Simulation summary

amorphous SiO2 film surface with an areal OH density of 4.1/nm², (2,4-dimethylpentadienyl)(ethylcyclopentadienyl)ruthenium adsorbed on a full inhibitor layer of trimethoxy(propyl)silane (bound by Si(nPr)(OMe)3 + H* → SiC5H13O2* + CH4O; 2.8 per nm²), 1.45 nm² cell by transition-state theory on HSE06-D3(BJ)//r2SCAN+rVV10 (remark: not checked against measurements; one patch of a glass that a learned potential made; the slab has a lower form; with estimated vibrations) => lg(k_des/s⁻¹), molecular desorption, T = 150 °C 12.2
clean ruthenium (0001) surface, (cyclopentadienyl)tris(dimethylamido)hafnium adsorbed on a full inhibitor layer of N,N-dimethylaniline (bound by PhNMe2 → C8H10N* + ½ H2; 1.9 per nm²), 1.57 nm² cell by transition-state theory on rev-vdW-DF2//r2SCAN+rVV10 (remark: not checked against measurements; with estimated vibrations) => lg(k_des/s⁻¹), molecular desorption, T = 150 °C 12.4